LAK ΔSCF on r2SCAN geometries gives a Hf atom (bonded to 7 O at 2.03 to 2.57 Å; bonded to the added O; 2.9 Å into the monoclinic HfO2(010) from the electrode's outer plane) at interstitial O (1.9 Å into the monoclinic HfO2(010) from the electrode's outer plane) in a stack of m-HfO<sub>2</sub>(010) between Pt(111) electrodes (remark: atoms' shifts narrowly missed their lab check; one small model of the interface; the shift's zero is unsure by a few tenths of an eV; the frozen core made Hf's shifts 21% too large in test molecules) a Hf 4f CLS vs. the average BE 3–5.5 Å from the metal in defect-free m-HfO<sub>2</sub>(010) of -0.51 eV.
LC-ωPBE-D3(BJ)/SMD//B3LYP-D4 predicts that H<sub>2</sub>O<sub>2</sub>-mediated cleavage of the Ge–N bond in aqueous solution (O–O bond preserved, oxidised germanium nitride surface modelled as a GeF<sub>3</sub>-NHGe(OH)<sub>3</sub> cluster) (3 further explicit waters, etchant at 1 mol/L, associative path) (remark: this method missed its lab check; in ωB97M-V/SMD it lies below a neighboring minimum, so is no barrier from that side) has a relative free energy of the second transition structure (H transfer) at 25 °C, with the sum of the isolated reactants set to zero of 0.9 kJ mol⁻¹ and a relative Gibbs energy of TS5 (H transfer, 25 °C, separated reactants = 0) of -40.8 kJ mol⁻¹.
PBEsol + Landauer transport predicts that Al substituting for Cu at the Σ5 (310)[001] symmetric tilt grain boundary in θ-CuAl2 (1.1 solute atoms per nm²) (remark: the same calculation in r2SCAN missed its lab check on pure metals' clean boundaries; may include another fault beside the boundary; the solute hardly binds there; the solute's site lies off the boundary plane; may not be converged) has a ΔRA relative to the clean boundary of 0.049 fΩ m², a specific resistance (resistance × area) of 0.496 fΩ m², an average electron reflection coefficient of 32.2 % and an area-normalized Landauer conductance of 0.6488 ×10¹⁵ S/m².
DFT (r2SCAN) predicts that a complex of nitrogen replacing oxygen and nitrogen replacing oxygen in periclase (magnesium oxide) (charge +2, D2h symmetry, local vibrational mode: the highest of 2, mainly a stretch of N-N) has a KE(N)/KE(mode) for one of the defect's two N atoms of 0.50, a proportion of the vibrational mode's kinetic energy carried by the other atom of the defect's N pair of 0.50 and a displacement angle θ relative to ⟨110⟩ (other N of the two in the defect) of 0 deg.
hybrid DFT (HSE06) gives a complex of boron replacing carbon and aluminum replacing silicon in 4H-silicon carbide (in its lowest form at each charge) (remark: not checked against measurements) a minimum principal component of the elastic dipole tensor, charge state -1, Fermi level at the valence band maximum (positive for expansion) of 5.6 eV, a P<sub>2</sub> (principal elastic dipole components ordered P<sub>1</sub> ≤ P<sub>2</sub> ≤ P<sub>3</sub>, positive = expansive), q = -1, E<sub>F</sub> = E<sub>VBM</sub> of 13.2 eV and a largest principal elastic dipole component, q = -1, Fermi level referenced to and set at the VBM (positive sign for lattice dilation) of 17.5 eV.
DFT (r2SCAN) predicts that an O atom (bonded to 3 Ga; 3.26 Å from the defect) at an O vacancy holding one H (charge +1; as H on metal; the missing O was bonded to 1 In and 2 Ga; nearest metals Ga at 1.7 Å, In at 2.2 Å, Ga at 2.4 Å, In at 3.2 Å and Ga at 3.6 Å) in amorphous In-Ga-O with In:Ga = 1:2 (remark: such values missed their lab check; a learned potential made the glass) has a ¹⁷O NMR quadrupolar coupling parameter C_Q of 3.20 MHz and an EFG asymmetry parameter η of 0.78.
r2SCAN+rVV10 gives the reaction Se-Se + HCl → Se-Cl + H-Se of one molecule with one Se-Se bond in a-GeSe<sub>2</sub> (at one 2.35 Å bond picked as typical, with the attacked Se bonded to 1 Se and 1 Ge, and the leaving Se to 1 Se and 1 Ge at an angle of 96° to the bond) (remark: this method missed its lab check on reaction energies; a learned potential made the glass; the attacked bond doesn't fully break) an energy of reaction from the separated gas molecule and glass, negative when energetically favored of 0.43 eV.
DD-PBE0 on HSE06 geometries gives a complex of a boron-site vacancy and silicon replacing boron in hexagonal boron nitride (at the measured lattice, charge -1, spin 1/2, about C1 symmetry, nucleus: Si with 4 N at 1.64 to 1.92 Å, part of the defect, 4.01 Å from the atom with the most spin) a site spin magnetisation (Voronoi-cell integration) of 0.002 electrons.
LAK on r2SCAN geometries gives an In atom (bonded to 6 O; 3.17 Å from the defect) at an O vacancy (charge 0; the missing O was bonded to 2 In, 1 Ga and 1 Zn; nearest metals Zn at 1.5 Å, Ga at 1.7 Å, In at 2.2 Å, In at 2.7 Å and In at 3.2 Å) in In-Ga-Zn oxide (amorphous, 3:2:1 metal atomic ratio) (remark: such values missed their lab check, which had only other elements; a learned potential made the glass; the sign means little, as η is near 1) a ¹¹⁵In NQCC (C_Q) of 275 MHz.
DFT-PBEsol gives the band of the O-H stretch of hydrogen-bonded OH bonded to Si (the higher in wavenumber of 2 such; one mode per cell) at the reacting site after the step O-H* + RuCpEt(CO)2 → O-Ru(C5H5)(CO)2* + C2H6 on alpha-cristobalite SiO<sub>2</sub> (101) surface carrying 4.9 × 10¹⁴ single silanols/cm² (1.6 nm² cell) (remark: the product may have lower forms) a d<sub>avg</sub> of the bonds involved in the stretching mode of 0.990 angstrom.
r2SCAN+rVV10//rev-vdW-DF2 gives the reaction Ni(CH2CHCH2)(Cp)* → Ni(CH2CCH2)(Cp)* + H* on Ni-terminated δ-Ni2Si(100) (axes b < a < c) precovered with 2.9 N(CH3)2 per nm² (1.05 nm² cell) (remark: the same calculation in rev-vdW-DF2 missed its lab check on clean surfaces' barriers; the layer rearranges into a higher form than its reference, and a lower one may exist; an adsorbate's ring lies on the surface, and has nearly left its metal) a barrier height from the adsorbed reactant to the transition state of 1.04 eV.
hybrid DFT (HSE06) predicts that W-site Sb in free-standing 2H-WS<sub>2</sub> single layer (remark: the spin is unsure; such sites, shapes and spins missed their lab check) has a M<sub>tot</sub> (spin only, q = +1) of 2 μ_B.
r2SCAN ΔSCF gives a Ga atom (neighbours O at 1.85, 1.85, 1.85 and 1.87 Å; nearest metal Zn at 3.10 Å; 3.13 Å from the defect) at interstitial H (charge +1; as a hydroxyl; nearest metals Ga at 2.4 Å, Zn at 2.6 Å, In at 3.0 Å, Ga at 3.1 Å and Zn at 3.3 Å) in In-Ga-Zn oxide (amorphous, 1:3:2 metal atomic ratio) (remark: not checked against measurements; a learned potential made the glass; without the cell's charged background, about 0.2 eV higher per unit of positive charge) a ΔE<sub>B</sub>(Ga 2p) with respect to the pristine-film Ga average of 0.37 eV.
DFT-PBEsol predicts that perovskite BaTiO<sub>3</sub> with 1 Mg and 2 Nb both substituting for Ti per 8 formula units (lowest arrangement found, stress-free, space group Cm) (remark: not checked against measurements) has a theoretical VBM–CBM gap of 2.14 eV.
DFT (r2SCAN) predicts that W on Hf's site next to interstitial H in HfZrO4 [Pc] (polar orthorhombic phase, Hf and Zr in alternate (001) planes, charge 0, C1 symmetry, local vibrational mode: the highest of 3, mainly a stretch of W-H) has a mode kinetic energy fraction on the defect H of 0.99.
transition-state theory on rev-vdW-DF2 with r2SCAN+rVV10's prefactor predicts that a Mg adatom on bare GaAs(110) (remark: the same calculation in r2SCAN+rVV10 missed its lab check on barriers; the prefactor is assumed, and may be tenfold off) has a k<sub>hop</sub> per path along the easiest direction (T = 25 °C) of 16 s⁻¹, a k<sub>hop</sub> per path along the easiest direction (T = 100 °C) of 3200 s⁻¹, a k<sub>hop</sub> per path along the easiest direction (T = 250 °C) of 1.4e+06 s⁻¹ and a k<sub>hop</sub> per path along the easiest direction (T = 400 °C) of 4.1e+07 s⁻¹.
transition-state theory on RPBE with r2SCAN+rVV10's prefactor predicts that an isolated Zn adatom on W(100) (remark: the same calculation in r2SCAN+rVV10 missed its lab check on barriers) has a surface-diffusion hop rate per path, second-lowest-barrier direction, 25 °C of 340 s⁻¹, a surface-diffusion hop rate per path, second-lowest-barrier direction, 100 °C of 41000 s⁻¹, a surface-diffusion hop rate per path, second-lowest-barrier direction, 250 °C of 9.5e+06 s⁻¹ and a surface-diffusion hop rate per path, second-lowest-barrier direction, 400 °C of 1.9e+08 s⁻¹.
PBE0-D4//rev-vdW-DF2 predicts that the sublimation K4(OSiMe3)4(s) → K4(OSiMe3)4(g) (molecular crystal, space group F-43c, 2 formula units per primitive cell) (remark: the same calculation in rev-vdW-DF2 missed its lab check on differences between like compounds) has an E<sub>sub</sub> (no ZPE or thermal corrections) of 184.6 kJ mol⁻¹, a ΔH<sub>subl</sub> at T = 298 K of 177.5 kJ mol⁻¹ and a dispersion component (D4) of the static energy of sublimation of 159.4 kJ mol⁻¹.
DFT-PBEsol gives Ti2Ni-type Mg<sub>2</sub>Pd (r2SCAN structure) a ρλ at constant λ of 16.0 ×10⁻¹⁶ Ω m².
DD-r2SCAN gives a complex of yttrium replacing hafnium and fluorine replacing oxygen in m-hafnium oxide (in its lowest form at each charge) (remark: not checked against measurements) a charge-state -1 relaxation volume, Fermi level pinned to the valence band edge of 10.5 Å3 and a relaxation volume for q = -1, E<sub>F</sub> at the CBM of 9.2 Å3.
DFT-PBEsol predicts that the band of the symmetric N-H stretch of NH2 bonded to two Rh (2 modes per cell) at the reacting site after the step N2H4 → NH2* + NH2* (N2H4 dissociates at its N-N bond) on pristine Rh(111) slab (1.0 nm² cell) (remark: not checked against measurements; the product may have lower forms) has an IR intensity per cell from the dynamic dipole normal to the surface of 3.5 km/mol.
r2SCAN+rVV10//rev-vdW-DF2 gives NiH(tmeda)Cl adsorbed on Al-terminated NiAl(100) (tmeda: tetramethylethylenediamine) (remark: the same calculation in rev-vdW-DF2 missed its lab check) a ΔE<sub>f</sub> (vs. Ni(s), CH<sub>4</sub>(g), NH<sub>3</sub>(g), HCl(g), H<sub>2</sub>(g)) of 1.32 eV.
r2SCAN+rVV10 gives the etch step (*N)2(*NH)SiBr + HCl(g) → (*N)2(*NH)SiCl + HBr(g) (HCl replacing Br) on β-Si<sub>3</sub>N<sub>4</sub>(0001) slab capped with 6.0 NH<sub>2</sub>/nm² and 6.0 NH/nm² (1.50 nm² cell) (remark: a lower adsorbed state, with the proton already passed, may exist) a ZPE correction to E<sub>ads</sub> (before reaction) of 0.04 eV.
DFT (r2SCAN) predicts that Ge on Ti's site in Ti3SiC2 [P63/mmc] (the lowest of the inequivalent sites) (remark: not checked against measurements) has a Ge impurity formation energy, referenced to bulk Ge and bulk Ti of 4.96 eV.
r2SCAN-D4//ωB97X-D3(BJ) predicts that the entrance-channel complex of the gas-phase Ta(CH<sub>3</sub>O)<sub>3</sub>(OH)<sub>2</sub> + H<sub>2</sub>O → Ta(CH<sub>3</sub>O)<sub>2</sub>(OH)<sub>3</sub> + CH<sub>3</sub>OH protolysis (singlet) (remark: not checked against measurements) has a ΔH(298 K) relative to separated reactants of -45.3 kJ mol⁻¹.
ωB97X-D3(BJ) predicts that the gas-phase formation of GaHF<sub>2</sub> and SiF(CH<sub>3</sub>)<sub>3</sub> from GaF<sub>3</sub> and SiH(CH<sub>3</sub>)<sub>3</sub> via ligand exchange has an interatomic distance R(Ga-H) of the newly created bond in the first product of 1.54 angstrom, a MBO of the newly formed Ga–H bond in product 1 of 0.97, a q<sub>Hirshfeld</sub>(Ga) in product 1 of 0.68 e, a Si–F internuclear separation for the new bond in the second-listed product of 1.62 angstrom, a second-product Mayer bond order for the newly created Si–F bond of 1.07 and a Hirshfeld charge of the silicon atom in the second product of 0.45 e.
a mean-field microkinetic model on RPBE//rev-vdW-DF2 (worse than guessing on published processes) gives thermal ALD of Ni on Ni(111) from Ni(EtCp)2, then HI, then H2 (doses: 10 Pa for 2 s then 100 Pa for 10 s then 100 Pa for 10 s, with 5 s purges) (remark: this model missed its lab check; the model has no sink for the precursor's carbon, so any that stays limits growth; no growth of Ni; that may be false, as this functional puts deposition too far uphill) a net GPC (Ni, 100 °C) of 0.00 atoms/nm².
rev-vdW-DF2 predicts that Co(CO)<sub>3</sub>(NO) adsorbed on the Co-precovered (17.6 nm⁻²), Al/Co-terminated (110) surface of CoAl (0.91 nm² cell) (remark: this method missed its lab check on clean surfaces; it may split as it lands) has an adsorption energy (negative values indicate binding) of -4.00 eV.
DFT (r2SCAN) gives the nearest metal to an H on metal at an O vacancy holding two H (charge 0) in amorphous In-Zn oxide (In:Zn = 1:5) (remark: such values missed their lab check; a learned potential made the glass) a magnitude of the ⁶⁷Zn quadrupole coupling constant C_Q, averaged over 10 sites where the metal is Zn of 20.9 MHz, a ⁶⁷Zn NMR quadrupolar coupling magnitude abs(C_Q), lowest of 10 Zn sites of 9.1 MHz, a largest absolute ⁶⁷Zn quadrupole coupling constant C_Q among 10 sites occupied by Zn of 54.2 MHz and a 1σ spread in the magnitude of C_Q(⁶⁷Zn) across 10 Zn sites of 14.2 MHz.
r2SCAN ΔSCF on HSE06 geometries gives a Si atom (bonded to 3 C at 1.87 to 1.99 Å; 1.9 Å from the defect's centre; 1.8 Å into the 4H-SiC from the interface) at a C vacancy (charge 0; 3.7 Å into the 4H-SiC from the interface) in a stack of SiO<sub>2</sub>/4H-SiC(1-100) interface (remark: atoms' shifts narrowly missed their lab check; one small model of the interface; the frozen core made Si's shifts 12% too large in test molecules) a Si 2p XPS chemical shift from the mean binding energy in the defect-free 4H-SiC interior of -0.56 eV.
RPBE//rev-vdW-DF2 gives H transfer from adsorbed SiH<sub>2</sub>Cl<sub>2</sub> to the surface, leaving adsorbed SiHCl<sub>2</sub>, on Si-terminated C54-TiSi<sub>2</sub>(111) already bearing 4.4 CH<sub>3</sub>CH(CH<sub>3</sub>)O per square nanometer (1.36 nm² cell) (remark: the layer has a lower arrangement that the search missed; the surface itself rearranges; counts from the reactant's rearranged layer; the top may be too high, as its layer is in a higher form than the reactant's; the search may have missed a lower arrangement of the layer; getting through the layer probably has a higher barrier) a saddle-point energy with respect to the gaseous reactant of 2.34 eV.
DFT (r2SCAN) predicts that a complex of an interstitial fluorine atom and a substitutional silicon atom in diamond-cubic germanium [Fd-3m, cubic] (at the measured lattice, charge -1, C3v symmetry, local vibrational mode: the highest of 2, mainly a stretch of Si-F) (remark: the cell may be too small; may depend on the cell's size and k-points) has an ω<sub>harm</sub> of 454 cm⁻¹ and a harmonic vibrational frequency with silicon-30 substituted for the defect's silicon-28 atom of 448 cm⁻¹.